Simulation summary

When copper containing dissolved fluorine at 600 kelvin is calculated with DFT (r2SCAN), the segregation energy at the most favourable site is -1.23 eV and the change in crystal volume due to one solute atom is 0.606 Å3.
When platinum containing dissolved silicon at 700 kelvin is calculated with DFT (r2SCAN), the segregation energy at the most favourable site is -1.51 eV and the change in crystal volume due to one solute atom is -2.89 Å3.